Computed values

At the r2SCAN+rVV10 level, LaMgSb$_{3}$ (Pbcm, No. 57) shows a product of resistivity and electron mean free path along the least favourable axis of 448 ×10⁻¹⁶ Ω m². At the r2SCAN+rVV10 level, C$_{4}$H$_{10}$N$_{8}$O$_{6}$ (P-1, No. 2) shows an E(VB) − E(VB−1) of 0.10 eV.